Computed values

r2SCAN+rVV10 predicts that the reaction 1/2 S2(g) → S(surface) on S-covered RuAl(110) at a coverage of 4.0 S atoms/nm², starting from the clean surface (1.00 nm² cell) (remark: this method missed its lab check; r2SCAN+rVV10's magnetism here may be an artefact) has a mean energy of reaction for building up this coverage from zero of -3.19 eV and an average ΔE of reaction over the coverage range from 1.0 per nm² to the present coverage of -3.24 eV.